DFT results

According to ωB97X-D3(BJ), the activated complex through which MoOCl₃ and SiH₂I₂ exchange ligands in the gas phase to form MoOCl₂I and SiH₂ClI (along the doublet reaction coordinate) has a d(Si–Cl) of the forming bond of 2.30 Å and a Mayer's bond order for the nascent silicon-chlorine bond of 0.68.

At the ωB97X-D3(BJ) level, the complex of Al(SiH₃)(CH₃)₂ with SiH₃Cl resulting from gas-phase silyl group transfer between Al(CH₃)₂Cl and Si₂H₆ (singlet state) shows a Si-Cl bond distance (bond that forms during the reaction) of 2.09 Å and a silicon-chlorine bond order from Mayer analysis for the bond that the reaction forms of 0.99.

At the ωB97X-D3(BJ) level, the saddle point for the gas-phase SiCl₄ + SiH₂Cl₂ → SiHCl₂SiCl₃ + HCl silylation reaction (via the spin-singlet route) shows a breaking Si–Cl bond length of 2.49 Å, a Mayer bond order of the breaking Si–Cl bond of 0.58, a breaking H–Si bond length of 1.79 Å, a Mayer bond order of the breaking H–Si bond of 0.29, a forming Si–Si bond length of 2.61 Å and a Mayer bond order of the forming Si-Si bond of 0.51.